Formula & System & Theory & Remark & E^f (q = 0) [eV] & E^f (q = -1) [eV] & E^f (q = -2) [eV] \\
\hline
interstitial O in amorphous In-Ga-Zn oxide (In:Ga:Zn = 2:1:3) & at a site where it rests at charge 0 as a peroxide ion, with O bonded to Zn at 2.01 Å, Zn at 2.01 Å, Zn at 2.05 Å, and O bonded to Zn at 1.92 Å, In at 2.20 Å, Fermi level at the conduction band minimum, against ½O2 & HSE06 (relaxed in HSE06) & a learned potential made the glass; not checked against measurements, and a related check on crystals missed; one site in one model & 0.77 & 0.24 & -1.02 \\